With rev-vdW-DF2, we obtain for the reaction SiH2I2* → SiHI2* + H* on Ni-terminated δ-Ni2Si(100) (axes b < a < c) precovered with 5.7 Cl per nm² (1.05 nm² cell) (remark: not checked against measurements; an adsorbed state may be short-lived; it may split as it lands) a reaction energy (each species adsorbed separately) of -0.66 eV.
With r²SCAN+rVV10//rev-vdW-DF2, we obtain for *NH3 → *NH2 + *H on PF3*-precovered Ir(111), 2.9 PF3* nm⁻² (periodic surface cell of 1.03 square nanometres) (remark: not checked against measurements) a reaction energy (each species adsorbed separately) of 0.35 eV.
Calculations on the reaction SiH2Cl* → SiH2* + Cl* (decomposition of an adsorbed fragment; the group's Cl moves to a surface Si atom that is three or more bonds from its site, and its Si atom bonds to a surface Si atom that is two bonds from its site) at the two atoms of one dimer (Si-SiH2Cl and Si-Cl) on otherwise uncovered Si0.5Ge0.5(001)-2×1, commensurate with the silicon lattice at −2.0% strain (2.36 nm² simulation cell) with r²SCAN+rVV10 (remark: not checked against measurements; a state with two lone dangling bonds may have a lower, spin-polarized form; one random arrangement of the alloy; the reference surface relaxed to a lower form) yield a reaction energy of -0.59 eV.
Calculations on *CH3CH(CH3)N → *CH3C(CH3)N + *H on NiAl(100) (Al-terminated) with rev-vdW-DF2 (remark: not checked against measurements) yield a reaction energy (each species adsorbed separately) of -0.41 eV.
Calculations on NHNH(a) → 2 NH(a) over Rh(100) with RPBE//rev-vdW-DF2 (remark: not checked against measurements) yield a reaction energy (each species adsorbed separately) of -0.93 eV.
With optB88-vdW//rev-vdW-DF2, we obtain for the reaction Ru(dmpd)* → Ru* + dmpd* on Ru(10-15) precovered with 13.3 O per nm² (1.35 nm² cell, dmpd: 2,4-dimethylpentadienyl) (remark: this method puts whole depositions too far uphill; the layer rearranges into a higher form than its reference, and a lower one may exist; the search may have missed a lower arrangement of the layer) a reaction energy (each species adsorbed separately) of 0.98 eV.
With rev-vdW-DF2, we obtain for the reaction HfH(NH2)(Cp)* → Hf(NH2)(Cp)* + H* on Hf/N-terminated HfN(100) (remark: this method puts whole depositions too far uphill) a reaction energy (each species adsorbed separately) of 0.60 eV.
Calculations on the reaction Hf-O + H2S → Hf-SH + H-O of one molecule with one Hf-O bond in amorphous HfSiO4 (at one 2 Å bond picked for a low transition state, with the attacked Hf bonded to 6 O, and the leaving O to 1 Si and 1 Hf at an angle of 164° to the bond) with r²SCAN+rVV10 (remark: this method missed its lab check on reaction energies; a learned potential made the glass; other bonds change too; the search is unsure in glasses with a metal; the attacked bond doesn't fully break) yield a reaction energy (from the free gas and the empty glass, negative if favourable) of -0.65 eV.
With RPBE//rev-vdW-DF2, we obtain for the decomposition of surface-bound Al(CH3)Cl to surface-bound AlCl and CH3 on aluminum-terminated Ni2Al3(10-11) (remark: this method puts whole depositions too far uphill) a reaction energy (each species adsorbed separately) of -0.53 eV.
Calculations on the reaction Si2Cl6(g) → SiCl3* + SiCl3* (dissociative adsorption; the two halves go to opposite ends of two neighbouring dimers) at whichever two nearby dimer atoms give the lowest path (bare Ge and bare Ge) on clean Ge(001)-2x1 (2.56 nm² simulation cell) with HSE06-D3(BJ)//r²SCAN+rVV10 (remark: not checked against measurements) yield a reaction energy (from the separated reactants to the product) of -2.50 eV.
With RPBE//r²SCAN+rVV10, we obtain for the reaction SiH2Cl2(g) → SiH2Cl* + Cl* (dissociative adsorption; SiH2Cl goes to the In adatom and Cl to the In rest atom) at an adatom and the nearest rest atom (bare In and bare In) on clean In-adatom InN(0001)-(2×2) surface (1.30 nm² simulation cell) (remark: not checked against measurements; its electronic state is in doubt; the path was followed in a higher electronic state) a reaction energy (from the separated reactants to the product) of -0.65 eV.
With RPBE//rev-vdW-DF2, we obtain for the reaction H2O* + O* → 2 OH* on Si/Ti-terminated C54-TiSi2(131) (axes a < b < c) (remark: not checked against measurements) a reaction energy (each species adsorbed separately) of -0.13 eV.
Calculations on H loss from cyclo[CH(CH2CH3)CH2CH2CH2CH2]* to the surface, giving cyclo[C(CH2CH3)CH2CH2CH2CH2]* + H*, on Al/Ru-terminated RuAl(110) with RPBE//rev-vdW-DF2 (remark: not checked against measurements) yield a reaction energy (each species adsorbed separately) of 0.48 eV.
Calculations on the reaction Br* + H* → HBr(g) (recombinative desorption) at two bonded surface atoms (C-Br and C-H) on otherwise H-passivated C(110) diamond surface (1.07 nm² simulation cell) with RPBE//r²SCAN+rVV10 (remark: not checked against measurements; the surface rearranged as it relaxed) yield a reaction energy (to the separated products) of 1.75 eV.
Calculations on adsorbed CNH → adsorbed CN + adsorbed H on θ-CuAl2(101) with Al/Cu termination with optB88-vdW//rev-vdW-DF2 (remark: not checked against measurements) yield a reaction energy (each species adsorbed separately) of -0.03 eV.
Calculations on the reaction Cl* + H* → HCl(g) (recombinative desorption) at neighbouring atoms of two dimers in one row (Ge-Cl and Ge-H) on otherwise clean Ge(001)-2×1 with one P atom as the first atom's dimer partner (2.56 nm² simulation cell) with RPBE//r²SCAN+rVV10 (remark: not checked against measurements) yield a reaction energy (to the separated products) of 1.49 eV, a reaction energy (to the adsorbed products, before desorption) of 1.46 eV and a desorption energy of the gaseous product of 0.03 eV.
With RPBE//rev-vdW-DF2, we obtain for Si3H8_ad → SiH3SiH2SiH2_ad + H_ad on the (010) facet of ScSi terminated by both Sc and Si (axis lengths c < a < b) (remark: not checked against measurements; an adsorbate has partly split) a reaction energy (each species adsorbed separately) of -0.34 eV.
Calculations on CH3CCH2* dissociating to CH2CCH2* + H* on Al/Cu-terminated η2-CuAl(001) (b < c < a) with RPBE//rev-vdW-DF2 (remark: not checked against measurements) yield a reaction energy (each species adsorbed separately) of -0.25 eV.
Calculations on SiH3CH3(ads) → SiH2CH3(ads) + H(ads) on Mo3Si(110) (Si termination, C precoverage 11.1 nm⁻²) (periodic surface cell of 1.35 square nanometres) with RPBE//rev-vdW-DF2 (remark: not checked against measurements; the surface itself rearranges; the layer rearranges into a lower form than its reference; an adsorbed state may be short-lived; it may split as it lands; the layer has a lower arrangement that the search missed; may include a further rebuilding of the surface) yield a reaction energy (each species adsorbed separately) of -0.71 eV.
With optB88-vdW//rev-vdW-DF2, we obtain for the surface step MoBr2* + H* ⟶ MoBr* + HBr* on Mo5Si3(110) terminated by Si (remark: this method puts whole depositions too far uphill) a reaction energy (each species adsorbed separately) of 2.48 eV.
Calculations on the ligand transfer F* + AlCl3 → Cl* + AlFCl2, which hands Cl to a top Mg atom (originally bonded to 5 F) on MgF2(110) (1.58 nm² cell) with ωB97M-V//r²SCAN+rVV10 (remark: not checked against measurements; the ligand ends on another atom) yield a reaction energy (from the most strongly bound state found to the separated products) of 2.78 eV.
With RPBE//rev-vdW-DF2, we obtain for CCHCC* → CCHC* + C* on an Si-terminated (210) surface of HfSi, with the axis convention b < c < a (remark: not checked against measurements; the surface itself rearranges) a reaction energy (each species adsorbed separately) of 0.38 eV.
With RPBE//r²SCAN+rVV10, we obtain for the etch step (*N)SiF3 + HF(g) + HF(g) → *NH + HF(g) + SiF4(g) (HF breaking the last Si-N back bond, with a second HF as the proton's relay; once the site has reacted with 2 HF; the site also has a dative bond) on β-phase Si3N4(0001) with mixed surface termination, 6.0 NH2 plus 6.0 NH per nm² (in-plane supercell area: 1.50 nm2) (remark: not checked against measurements; the reference surface relaxed to a lower form) a reaction energy (from the separated reactants to the separated products) of -1.24 eV, a reaction energy (from the separated reactants to the adsorbed products, before desorption) of -1.46 eV and a desorption energy of both gaseous products of 0.21 eV.
Calculations on the reaction SiH4(g) → SiH3* + H* (dissociative adsorption) at two atoms of one trimer (bare As and bare As) on (2×2) reconstruction of clean GaAs(111)B (1.66 nm² simulation cell) with ωB97M-V//r²SCAN+rVV10 (remark: not checked against measurements; other bonds change too) yield a reaction energy (from the separated reactants to the product) of 1.18 eV.
With r²SCAN+rVV10, we obtain for the reaction Al-O + H2 → Al-H + H-O of one molecule with one Al-O bond in amorphous Al2SiO5 (at one 1.74 Å bond picked as typical, with the attacked Al bonded to 4 O, and the leaving O to 3 Al at angles of 100° and 129° to the bond) (remark: this method missed its lab check on reaction energies; a learned potential made the glass; other bonds change too; the search is unsure in glasses with a metal; the attacked bond doesn't fully break) a reaction energy (from the free gas and the empty glass, negative if favourable) of 2.22 eV.
With optB88-vdW//rev-vdW-DF2, we obtain for MoI4* + SiI3* → MoI3* + SiI4* on Si-terminated h-MoSi2(10-11) (remark: this method puts whole depositions too far uphill; the surface itself rearranges; an adsorbate has partly split) a reaction energy (each species adsorbed separately) of 0.90 eV.
With RPBE//rev-vdW-DF2, we obtain for the surface reaction Al(CH3)3(ads) + PtF6(ads) → Al(CH3)3F(ads) + PtF5(ads) on Pt(111) (remark: this method puts whole depositions too far uphill; a bond is so stretched that an adsorbate may be little more than its pieces) a reaction energy (each species adsorbed separately) of -1.44 eV.
With optB88-vdW//rev-vdW-DF2, we obtain for the step in which adsorbed HCOOH and adsorbed Br react to give adsorbed HCOO and adsorbed HBr on Mo(111) (remark: not checked against measurements) a reaction energy (each species adsorbed separately) of 1.41 eV.
With rev-vdW-DF2 on r²SCAN+rVV10 geometries, we obtain for the reaction La-O + NH3 → La-NH2 + H-O of one molecule with one La-O bond in amorphous La2Hf2O7 (at one 2.55 Å bond picked as typical, with the attacked La bonded to 8 O, and the leaving O to 1 Hf and 3 La at angles of 90°, 102° and 103° to the bond) (remark: the same calculation in r2SCAN+rVV10 missed its lab check on reaction energies; a learned potential made the glass; other bonds change too; the search is unsure in glasses with a metal; the energy may include a settling of the glass) a reaction energy (from the free gas and the empty glass, negative if favourable) of 1.38 eV.
Calculations on the ligand transfer F* + AlCl(CH3)2 → Cl* + AlF(CH3)2, which hands Cl to a top Hf atom (originally bonded to 5 F and 3 O; already with 1 Cl in place of as many F) on fluorine-terminated m-HfO2(-111) with a F surface density of 18.3 nm⁻² (in-plane supercell area: 1.31 nm2) with rev-vdW-DF2//r²SCAN+rVV10 (remark: not checked against measurements; the ligand ends on another atom; the starting surface has a lower form; the surface is metastable, as it has a lower form) yield a reaction energy (from the most strongly bound state found to the separated products) of 1.64 eV.
Calculations on SiClOCH3(ads) → SiOCH3(ads) + Cl(ads) on clean Si-terminated ZrSi2(021), axes c < a < b with RPBE//rev-vdW-DF2 (remark: not checked against measurements) yield a reaction energy (each species adsorbed separately) of -0.65 eV.
With r²SCAN+rVV10, we obtain for the ligand transfer F* + Hacac → acac* + HF, which hands acac to a top Li atom (originally bonded to 5 F) on LiF(100) (in-plane supercell area: 1.18 nm2) (remark: not checked against measurements; other bonds change too) a reaction energy (from the separated reactants to the adsorbed products, before desorption) of 1.22 eV.